DFT results

With r2SCAN, we obtain for MgSb2O6 (P-31m, trigonal) a magnetic moment of 0.0 μB/atom. With r2SCAN, we obtain for Li2Sn (Cmcm, orthorhombic) a magnetic moment of 0.0 μB/atom. With r2SCAN, we obtain for Cu3AlS4 (P-43m, cubic) a magnetic moment of 0.0 μB/atom. With r2SCAN+rVV10, we obtain for NdSbSe (P4/nmm, tetragonal) (remark: 4f moments left out) a magnetic moment of 0.0 μB/atom. With r2SCAN, we obtain for orthorhombic MgSiN2 (Pna21) a magnetic moment of 0.0 μB/atom. Calculations on Co5Ir3 (C2/c, monoclinic) with r2SCAN yield a magnetic moment of 1.4 μB/atom. Calculations on CuPS (Pnma, orthorhombic) with r2SCAN yield a magnetic moment of 0.0 μB/atom. With r2SCAN, we obtain for HfZrNiP (P21/m) a magnetic moment of 0.0 μB/atom. Calculations on Co14Cu (P42/mnm) with r2SCAN yield a magnetic moment of 1.7 μB/atom. With r2SCAN+rVV10, we obtain for BiSb2Te3 (P-3m1, trigonal) a magnetic moment of 0.0 μB/atom. Calculations on BeGeAsP (Cc, monoclinic) with HSE06 yield a magnetic moment of 0.0 μB/atom. Calculations on kesterite-type Cu2ZnSnSe4 with r2SCAN yield a magnetic moment of 0.0 μB/atom. Calculations on Ca2LaIr (Pnma) with r2SCAN+rVV10 yield a magnetic moment of 0.0 μB/atom. With r2SCAN, we obtain for Co2Ir3 (R-3m) a magnetic moment of 0.0 μB/atom. Calculations on SrCa5O6 (C2/m, monoclinic) with HSE06 yield a magnetic moment of 0.0 μB/atom. Calculations on HoGa3 (P63/mmc, hexagonal) with r2SCAN+rVV10 (remark: 4f moments left out) yield a magnetic moment of 0.0 μB/atom. With HSE06, we obtain for Tl2SnO3 (Pnma, orthorhombic) a magnetic moment of 0.0 μB/atom. Calculations on PdAu2Te6 (P-31m) with optB86b-vdW yield a magnetic moment of 0.0 μB/atom. With r2SCAN, we obtain for BaCa7Zr12O32 (Cm) a magnetic moment of 0.0 μB/atom. With PBEsol, we obtain for FeBe12 (I4/mmm) a magnetic moment of 0.0 μB/atom. With r2SCAN, we obtain for Pt2Ge5 (C2/c) a magnetic moment of 0.0 μB/atom. Calculations on Th2GeI2 (R-3m, rhombohedral) with r2SCAN+D4 yield a magnetic moment of 0.0 μB/atom. Calculations on TiCoP (Pnma) with r2SCAN yield a magnetic moment of 0.0 μB/atom. Calculations on AuSeO3 (P-1, triclinic) with HSE06 yield a magnetic moment of 0.0 μB/atom. Calculations on MgZr(BO3)2 (R-3, rhombohedral) with HSE06 yield a magnetic moment of 0.0 μB/atom. With r2SCAN, we obtain for CaNi47Cu16 (I4/mmm) a magnetic moment of 0.4 μB/atom. Calculations on Er3O2F5 (Pnma) with r2SCAN+rVV10 (remark: 4f moments left out) yield a magnetic moment of 0.0 μB/atom. Calculations on Zr5NbC5 (C2/m, monoclinic) with PBEsol yield a magnetic moment of 0.0 μB/atom. Calculations on Tl2WO4 (C2, monoclinic) with r2SCAN yield a magnetic moment of 0.0 μB/atom. With r2SCAN+rVV10, we obtain for Bi2SnSe4 (R-3m, rhombohedral) a magnetic moment of 0.0 μB/atom. With r2SCANh, we obtain for In31SbN32 (Pm-3m, cubic) a magnetic moment of 0.0 μB/atom. Calculations on KFeC6O6N3·4H2O (P2/c, monoclinic) with r2SCAN+rVV10 yield a magnetic moment of 0.0 μB/atom.